crystal & space group & system & method & remark & result \\
\hline
underdense amorphous InGaZnO$_{4}$ of density 5.53 g/cm³ & - & Ga atom (bonded to 4 O; 3.82 Å from the defect) at an O vacancy holding two H (charge 0; as two H on metals; the missing O was bonded to 1 In and 2 Ga; nearest metals Ga at 1.6 Å, In at 2.2 Å, Ga at 2.5 Å, Zn at 2.9 Å and Ga at 3.6 Å) & HSE06 on r2SCAN geometries & such values missed their lab check; a learned potential made the glass & ⁷¹Ga quadrupole coupling constant (C_Q) -11.2 MHz \\
reaction Me-amd* + O* → CH3NC(CH3)NCH2* + OH* on Ru(0001) & - & Me-amd: N,N'-dimethylacetamidinate & rev-vdW-DF2 & this method missed its lab check & activation energy E$_{a}$ (reference: reactants adsorbed separately) 1.34 eV \\
Q³ α-cristobalite SiO$_{2}$(101) surface (4.9 SiOH nm⁻²) & - & band of the torsion of OH bonded to Hf (one mode per cell) at the reacting site before the step Hf-O-H* + SiH3(NiPr2) → Hf-O-SiH3* + HNiPr2 (earlier: HfCl4 binds at O-H and loses Cl as HCl, then H2O replaces the grafted group's Cl with OH, releasing HCl (three times)), 1.6 nm² surface cell & r2SCAN+rVV10 & less sure, as it couples to atoms that were held & weight of the assigned motion in the band 79 % \\
monoclinic HfO2 & P21/c & interstitial C, charge -1, spin 1/2, about C1 symmetry, nucleus: O with 1 C at 1.43 Å and 3 Hf at 2.10 to 2.28 Å, 1.43 Å from the atom with the most spin & PBEsol on HSE06 geometries & this charge is never the stable one & ¹⁷O hyperfine coupling (A$_{xx}$ + A$_{yy}$ + A$_{zz}$)/3 -6.88 MHz; axial component of the ¹⁷O hyperfine tensor, (A∥ − A$_{iso}$)/2 -23.6 MHz; nuclear quadrupole coupling constant of ¹⁷O -4.52 MHz; Voronoi spin population of the atom 0.139 electrons \\